Computed values

At the r2SCAN meta-GGA level, the (0001) surface of Fe6AlGe in P-6m2 shows a surface energy γ of 1.84 J m-2.
At the r2SCAN meta-GGA level, BiRh4Te7 in #146 shows an E_form of -0.43 eV per atom.
According to r2SCAN meta-GGA, LiReO3 in #56 has a bulk modulus K of 195 GPa.
At the HSE06 hybrid DFT level, Rh7Ga2As3 in #166 shows a calculated band gap E_g of 0.00 eV.
At the r2SCAN+rVV10 level, HfBi2 in #139 shows an E_form of -0.13 eV per atom.
At the r2SCAN+rVV10 level, the (0001) surface of LiGa2Te4 in R-3m shows a surface energy γ of 0.13 J m-2.
At the SCAN level, Sr4Bi2O in #139 shows an atomic volume of 31.1 A^3/atom.
At the r2SCAN meta-GGA level, Pt5GeSb in #123 shows an atomic volume of 16.6 A^3/atom.
At the r2SCAN meta-GGA level, Co5Ni2Pt5 in #11 shows an E_form of -0.11 eV per atom.
According to r2SCAN meta-GGA, Ni(IO3)2 in #143 has an elastic shear modulus of 26 GPa and an E of 64 GPa.
At the r2SCAN meta-GGA level, ZrCuH(112) in #129 shows a vacuum work function of 3.02 eV.
According to DFT (PBEsol), Mo4RuPd3 in #99 has a magnetic moment per atom of 0.00 μB/atom.
According to r2SCAN meta-GGA, ErPt in #63 has a bulk modulus K of 118 GPa.
According to rev-vdW-DF2, Bi4InSe7 in #164 has a calculated band gap E_g of 0.00 eV.
At the r2SCAN meta-GGA level, Sc2CuSi in #26 shows a calculated band gap E_g of 0.00 eV.
At the r2SCAN meta-GGA level, LuScPd in #98 shows an E_form of -0.66 eV per atom.
At the r2SCAN+rVV10 level, ScTe4 in P4/mcc shows an E_form of -0.65 eV per atom.
At the RPBE level, NiRuP(111) in #216 shows a RPBE-calculated nitrogen adsorption energy ΔE_N* of 0.71 eV, a RPBE-calculated oxygen adsorption energy ΔE_O* of 0.89 eV and a DFT-RPBE ΔΔE_ads(N − O) of -0.18 eV.
According to r2SCAN meta-GGA, Zr9C2N4 in #165 has a crystallographic density D_x of 6.75 g/cm^3, an E_hull (compound itself excluded from the hull) of 103 meV per atom, a cohesive energy of 7.00 eV per atom and a density of states at the Fermi level of 0.72 per eV per atom.
At the DFT (PBEsol) level, Ti3Sn2B4 in #164 shows an E_form of -0.78 eV per atom.
According to r2SCAN meta-GGA, Ta3OsSi3 in #63 has an elastic shear modulus of 110 GPa and an E of 286 GPa.
According to HSE06 hybrid DFT, Y2Si3O3N4 in #4 has a calculated band gap E_g of 4.62 eV.
At the r2SCAN meta-GGA level, K3IrO5 in #71 shows a first-step weight loss due to O2 release of 4.1 %.
At the r2SCAN meta-GGA level, KNbTeO6 in #149 shows a crystallographic density D_x of 4.12 g/cm^3, an E_hull (compound itself excluded from the hull) of 60 meV per atom and a cohesive energy of 4.93 eV per atom.
At the r2SCAN+rVV10 level, SrZn4S5 in P213 shows a bulk modulus K of 63 GPa.
At the r2SCAN meta-GGA level, CaZnGa4O8 in #216 shows a magnetic moment per atom of 0.00 μB/atom.
According to r2SCAN meta-GGA, Pd2O3 in Cmmm has an atomic volume of 11.4 A^3/atom.
According to r2SCAN meta-GGA, Ag3(SO4)4 in #2 has an atomic volume of 14.2 A^3/atom.
According to r2SCAN meta-GGA, Co3Pt in #221 has a calculated band gap E_g of 0.00 eV.
At the r2SCAN+rVV10 level, o-MgB12C2 shows a magnetic moment per atom of 0.00 μB/atom.
At the r2SCAN meta-GGA level, Ba3Sr2Sc4NbO13 in #123 shows a magnetic moment per atom of 0.00 μB/atom.
At the r2SCAN meta-GGA level, Li8TlPb2BiO12 in #5 shows an elastic shear modulus of 32 GPa and an E of 84 GPa.